Computed values

Crystal, Space group, System, Method, Remark, Result
clean 2×1-reconstructed Si(001) surface, -, "band of the bend of SiH bonded to C and two Si (the lower in wavenumber of 2 such; one mode per cell) at the reacting site after the step SiH4(g) → SiH3* + H* (at the two atoms of one dimer (bare Si and bare C)), cell covering 2.4 square nanometres", PBEsol, the product may have lower forms, ν̃_harm 569 1/cm
hydroxylated (101) face of α-cristobalite SiO2 with 4.9 OH nm⁻² present as single silanols, -, "band of the bend of CH bonded to two C (mixed with the rock of CH3 bonded to O; the 2nd highest in wavenumber of 7 such; 2 modes per cell) at the reacting site after the step O-H* + SiPh(OMe)3 → O-SiPh(OMe)2* + MeOH, cell covering 1.6 square nanometres", PBEsol, such values missed their lab check in r2SCAN+rVV10; the product may have lower forms, harmonic band position averaged over modes with intensities as weights 1161 1/cm
gaseous IrOBr⁺, -, "doublet, cation of: bromooxoiridium", ωB97X-D3(BJ), -, "vibrational wavenumber in the harmonic approximation (mode 1 out of 3, lowest first) 110 1/cm; vibrational wavenumber in the harmonic approximation (mode 2 out of 3, lowest first) 339 1/cm; vibrational wavenumber in the harmonic approximation (mode 3 out of 3, lowest first) 1103 1/cm"
(0001)-oriented β-Si3N4 with 6.0 NH2 and 6.0 NH surface species per nm², -, "band of the antisymmetric N-H stretch of weakly hydrogen-bonded NH2 bonded to Si (one mode per cell) at the reacting site after the step N-H* + SiMe2(NMe2)2 → N-SiMe2(NMe2)* + HNMe2, cell covering 1.5 square nanometres", rev-vdW-DF2, such values missed their lab check in r2SCAN+rVV10; the product may have lower forms, ν̃_harm 3509 1/cm
α-Al2O3, R-3c, "C on Al's site next to F on O's site, charge 0, C1 symmetry, local vibrational mode: the highest of 2", PBEsol at r2SCAN's lattice, "its lab check passed, but had no case like this", ν_harm 944 1/cm
AlN(0001) surface with 75% of the surface Al sites terminated by OH and 25% by H2O, -, "band of the Al-O stretch of OH2 bonded to Al (mixed with the motion of the slab's own bonds; 2 modes per cell), cell covering 1.0 square nanometres", rev-vdW-DF2, the slab has an unscreened polarization field, harmonic band position averaged over modes with intensities as weights 584 1/cm
baddeleyite-type HfO2, -, "silicon substitutional on hafnium adjacent to a silicon substitutional on hafnium, charge -2, C1 symmetry, local vibrational mode: the highest of 2, mainly a stretch of O-Si", HSE06 at r2SCAN's lattice, "its lab check passed, but had no case like this", ν_harm 913 1/cm
4H-SiC, P63mc, "C on Si's site next to Si on C's site, 4H polytype, charge 0, Cs symmetry, local vibrational mode: the 2nd highest of 4, mostly of atoms other than the defect's C and Si, in a phonon gap", HSE06 at r2SCAN's lattice, "its lab check passed, but had no case like this", ν_harm 735 1/cm
GaN, -, "phosphorus substitutional on nitrogen, charge 0, C3v symmetry, local vibrational mode: the highest of 2, 2-fold degenerate, in a phonon gap", HSE06 at r2SCAN's lattice, "its lab check passed, but had no case like this", ν_harm 479 1/cm
"amorphous Si2N2O surface carrying 1.7 × 10¹⁴ NH2, 3.4 × 10¹⁴ OH and 3.4 × 10¹⁴ NH per cm²", -, "band of the N-H stretch of hydrogen-bonded NH bonded to two Si (the lower in wavenumber of 2 such; one mode per cell), cell covering 1.2 square nanometres", r2SCAN+rVV10, "such values missed their lab check in r2SCAN+rVV10; one small patch, and a learned potential made the glass", ν̃_harm 3402 1/cm; vibrational wavenumber in the harmonic approximation with hydrogen exchanged for deuterium 2490 1/cm
Ge(100)-(2×1)-H phase with all dimers doubly occupied as H–Ge–Ge–H, -, "band of the antisymmetric deformation of CH3 bonded to N (mixed with the antisymmetric deformation of CH3 bonded to C; scissor of CH2 bonded to C and N; the higher in wavenumber of 2 such; 4 modes per cell) at the reacting site after the step Ge-H* + Hf(NEtMe)4 → Ge-Hf(NEtMe)3* + HNEtMe, cell covering 1.3 square nanometres", PBEsol, the product may have lower forms, harmonic band position averaged over modes with intensities as weights 1436 1/cm
adsorbate-free Ru(0001), -, "band of the up-and-down vibration of H bonded to three Ru (one mode per cell) at the reacting site after the step H2O → OH* + H* (H2O dissociates at a bond to H), cell covering 1.0 square nanometres", r2SCAN+rVV10, such values missed their lab check in r2SCAN+rVV10; the product may have lower forms, ν̃_harm 1140 1/cm; vibrational wavenumber in the harmonic approximation with hydrogen exchanged for deuterium 806 1/cm
diamond (C), -, "substitutional arsenic dopant adjacent to a carbon interstitial, charge 0, Cs symmetry, local vibrational mode: the 2nd highest of 4 found about its light atoms, mostly of atoms other than the defect's C", PBEsol at r2SCAN's lattice, "the defect's name may not fit its relaxed structure; the defect has a further local mode, which wasn't calculated", ν_harm 1614 1/cm
adsorbate-free Co(0001), -, "band of the scissor of CH2 bonded to C and S (one mode per cell) at the reacting site after the step EtSH → SEt* + H* (EtSH dissociates at a bond to H), cell covering 0.8 square nanometres", PBEsol, such values missed their lab check in r2SCAN+rVV10; the product may have lower forms, ν̃_harm 1379 1/cm
"hydroxylated bixbyite In2O3(111), with 3.4 bridging OH per nm²", -, "band of the bend of OH bonded to two In (one mode per cell) at the reacting site before the step O-H* + SiMe3(NMe2) → O-SiMe3* + HNMe2, 1.8 nm² cell", r2SCAN+rVV10, such values missed their lab check in r2SCAN+rVV10, ν̃_harm 756 1/cm; vibrational wavenumber in the harmonic approximation with hydrogen exchanged for deuterium 566 1/cm
hydroxylated β-Ga2O3(010) surface with 5.8 terminal and 5.8 bridging OH groups per nm², -, "band of the bend of OH bonded to Ga (mixed with the bend of OH bonded to two Ga; the 4th highest in wavenumber of 4 such; 2 modes per cell), cell covering 1.4 square nanometres", rev-vdW-DF2, such values missed their lab check in r2SCAN+rVV10, harmonic band position averaged over modes with intensities as weights 779 1/cm
H-terminated Si0.5Ge0.5(100)-(2×1) (one H per dimer atom), -, "band of the rock of CH3 bonded to Si (the highest in wavenumber of 3 such; 3 modes per cell) at the reacting site after the step Si-H* + SiMe3(NMe2) → Si-SiMe3* + HNMe2, cell covering 1.2 square nanometres", rev-vdW-DF2, one random arrangement of the alloy; the product may have lower forms, harmonic band position averaged over modes with intensities as weights 828 1/cm
monoclinic ZrO2, -, "silicon substitutional on zirconium adjacent to a hydrogen interstitial, charge -1, C1 symmetry, local vibrational mode: the 2nd highest of 6, a bend or wag of H across its bond to Si", RPBE at r2SCAN's lattice, "its lab check passed, but had no case like this", ν_harm 945 1/cm